Simulation summary

sodium niobium sulfide (NaNbS2) (P6_3/mmc, No. 194), (10-10) face, terminated by S over NaNb
functional: r²SCAN
outer atoms move out from slab middle (S): 0.01 Å

potassium telluride (K2Te) (Fm-3m, No. 225), (111) face, terminated by K over Te
functional: r²SCAN+rVV10
outer atoms move out from slab middle (K): -0.05 Å

triclinic silver dimolybdate(001) surface, terminated by Ag over O
functional: r²SCAN
outer atoms move out from slab middle (Ag): -0.25 Å

InCuTeS(010) surface (Cc, No. 9), terminated by InTe over S
functional: r²SCAN+rVV10
outer atoms move out from slab middle (In): -0.57 Å
outer atoms move out from slab middle (Te): 0.11 Å

GeAs4Se7(10-12) surface (P-3m1, No. 164), terminated by half a layer of GeSe over AsSe
functional: r²SCAN+rVV10
outer atoms move out from slab middle (Se): -0.04 Å
outer atoms move out from slab middle (Ge): -0.07 Å

sodium gadolinium selenide (NaGdSe2) (R-3m, No. 166), (10-11) face, terminated by half a layer of Na over Se
functional: r²SCAN+rVV10
outer atoms move out from slab middle (Na): -0.27 Å

TiGeO4 (Cmmm), (010) surface, ending in O over TiGeO2
functional: r²SCAN
outer atoms move out from slab middle (O): 0.08 Å

intermetallic La2Y3Pd2(100) surface (C2/m, No. 12), terminated by half a layer of Y over Y and LaPd
functional: r²SCAN
outer atoms move out from slab middle (Y): -0.34 Å

strontium copper phosphide (SrCuP) (P6_3/mmc, No. 194), (10-12) face, terminated by CuP over 2 Sr
functional: r²SCAN
outer atoms move out from slab middle (Cu): -0.26 Å
outer atoms move out from slab middle (P): -0.16 Å

La2Pd2In (P4/mbm), (100) surface, ending in half a plane of In over Pd
functional: r²SCAN
outer atoms move out from slab middle (In): -0.31 Å

Sr3RuC3N3(0001) surface (P6_3/m, No. 176), terminated by Sr3RuC3N3 over Sr3RuC3N3
functional: r²SCAN
outer atoms move out from slab middle (Sr): -0.17 Å
outer atoms move out from slab middle (Ru): -0.02 Å
outer atoms move out from slab middle (C): 0.07 Å
outer atoms move out from slab middle (N): 0.14 Å

barium calcium telluride (Ba2CaTe3) (P-3m1, No. 164), (10-11) face, terminated by half a layer of Te over Ba, Te and Ca
functional: r²SCAN+rVV10
outer atoms move out from slab middle (Te): 0.18 Å

intermetallic LaSn2(010) surface (Cmmm, No. 65), terminated by Sn over La
functional: r²SCAN
outer atoms move out from slab middle (Sn): -0.80 Å

barium iridium silicide (BaIr2Si9) (C2/c, No. 15), (010) face, terminated by half a layer of Si over Ba
functional: r²SCAN
outer atoms move out from slab middle (Si): 0.04 Å

Ba8PtAu2 (C2/m), (221) surface, ending in Au over Ba
functional: r²SCAN
outer atoms move out from slab middle (Au): -0.29 Å

zirconium aluminum oxide (Zr3Al2O) (P4_132, No. 213), (110) face, terminated by half a layer of Zr2O2 over Zr
functional: r²SCAN
outer atoms move out from slab middle (O): -0.24 Å
outer atoms move out from slab middle (Zr): -0.22 Å

tin telluride (SnTe) (Pnma, No. 62), (100) face, terminated by Sn over Te
functional: r²SCAN+rVV10
outer atoms move out from slab middle (Sn): -0.08 Å

Rb2SnTe5 (I4/mcm), (101) surface, ending in half a plane of RbTe over Te
functional: r²SCAN+rVV10
outer atoms move out from slab middle (Te): -0.54 Å
outer atoms move out from slab middle (Rb): -0.39 Å

Nb7B4C4 (Immm), (101) surface, ending in B over Nb and C
functional: r²SCAN
outer atoms move out from slab middle (B): -0.19 Å

FeBa2O3F(102) surface (P4/nmm, No. 129), terminated by half a layer of O over Fe, half a layer of Ba, O, half a layer of O and F
functional: r²SCAN+U
outer atoms move out from slab middle (O): 0.06 Å

silver magnesium aluminum telluride (AgMg2AlTe4) (I-42m, No. 121), (101) face, terminated by half a layer of Ag over Te
functional: r²SCAN+rVV10
outer atoms move out from slab middle (Ag): -1.17 Å

intermetallic Sm3Tl5(110) surface (Cmcm, No. 63), terminated by Tl over Sm
functional: r²SCAN
outer atoms move out from slab middle (Tl): -0.17 Å

scandium iridium boride (ScIr3B4) (P6_3/m, No. 176), (0001) face, terminated by half a layer of B over ScIr3B3
functional: r²SCAN
outer atoms move out from slab middle (B): -0.47 Å

MgGe2O5 (C2/c), (110) surface, ending in O over MgGeO
functional: r²SCAN
outer atoms move out from slab middle (O): 0.43 Å

magnesium tantalum nitride (MgTa2N4) (Cmcm, No. 63), (130) face, terminated by N over Mg
functional: r²SCAN
outer atoms move out from slab middle (N): 0.03 Å

lithium dysprosium tetraphosphate (LiDyP4O12) (C2/c, No. 15), (20-1) face, terminated by O over O and P
functional: r²SCAN
outer atoms move out from slab middle (O): 0.13 Å

rhombohedral barium cyanamide(41-50) surface, terminated by N over BaC (out of BaCN), half a layer of N, Ba, C, N (out of BaCN), BaC and N
functional: r²SCAN
outer atoms move out from slab middle (N): -0.19 Å

Rb3CrO6H6(11-20) surface (R-3c, No. 167), terminated by 2 Rb over 2 O
functional: r²SCAN+U
outer atoms move out from slab middle (Rb): -0.24 Å

scandium bismuth telluride (Sc3Bi2Te) (C2/m, No. 12), (010) face, terminated by Sc2BiTe over Sc2Bi2
functional: r²SCAN+rVV10
outer atoms move out from slab middle (Bi): 0.29 Å
outer atoms move out from slab middle (Sc): -0.29 Å
outer atoms move out from slab middle (Te): 0.11 Å

AlSiO3(OH) (P21/c), (10-2) surface, ending in O over O and SiH
functional: r²SCAN
outer atoms move out from slab middle (O): 0.03 Å

TiGeSb(100) surface (P4/nmm, No. 129), terminated by TiGeSb over TiGeSb
functional: r²SCAN
outer atoms move out from slab middle (Ti): -0.16 Å
outer atoms move out from slab middle (Ge): 0.02 Å
outer atoms move out from slab middle (Sb): 0.06 Å

lithium dysprosium antimonide (Li3DySb2) (P-3m1, No. 164), (01-11) face, terminated by half a layer of Li over Li and Sb
functional: r²SCAN
outer atoms move out from slab middle (Li): -0.46 Å